Sr2PdCuAs2 (space group P-6m2), La substituting for Sr, 1 in 8 by OFR2 (remark: doubtful: it includes the strain energy of another functional's geometry) -> substitution energy -0.77 eV
TiTaMn, (110)-cut slab, about 11 Å thick, with Fe for the outermost Mn by r²SCAN -> density of states within about 0.2 eV of the Fermi level 0.729 states/eV per atom
Sc6PtSe5 (space group C2/m), (010) surface, 5.7 Å film by GGA-PBEsol -> electron affinity 3.16 eV
tetragonal LaRhPdGa2 (space group P4/nmm, no. 129), (100) slab, 8.7 Å film by GGA-PBEsol -> work function 3.94 eV
In4GaNAs4 (space group I-4), (100) surface, 9.1 Å film by r²SCAN -> surface energy 0.92 J/m2
SiBi3O7 (space group P63), neutral Si vacancy, 44-atom cell by r²SCAN -> mean outward shift of the defect site's first shell of neighbours 0.465 Å, largest shift of a host atom 0.947 Å
rhombohedral IrNi (space group R-3m, no. 166), substitutional Cu impurity at the Ni site (Cu_Ni), 1 in 16 by r²SCAN -> lattice constant a 2.655 Å, lattice constant c 12.38 Å, mean distance from the doped site to its 12 nearest neighbours 2.625 Å, change in volume per atom 0.289 %
tetragonal Nb3Si2 (space group P4/mbm, no. 127), substitutional Sr impurity at the Nb site (Sr_Nb) (6-fold site), 1 in 18 by rev-vdW-DF2 -> density of states within about 0.4 eV of the Fermi level 0.548 states/eV per atom
trirutile NiTa2O6, substitutional Zn impurity at the Ta site (Zn_Ta), 1 in 8 by r²SCAN -> net spin moment of the cell 5.002 μB, largest spin moment on one atom 1.515 μB
rhombohedral GeBi2Te4 (space group R-3m, no. 166), substitutional Ti impurity at the Bi site (Ti_Bi), 1 in 8 by HSE06 (remark: doubtful: it includes the strain energy of another functional's geometry) -> substitution energy -1.27 eV
tetragonal BaAuIn3 (space group I4mm, no. 107), neutral Au interstitial (Au_i), 25-atom cell by r²SCAN -> density of states within about 0.4 eV of the Fermi level 0.368 states/eV per atom
monoclinic La4Y2O9 (space group Cm, no. 8), neutral La vacancy (V_La) (site 1 of 4), 30-atom cell by DD-RSH-CAM (remark: doubtful) -> theoretical widest gap near the Fermi level 3.872 eV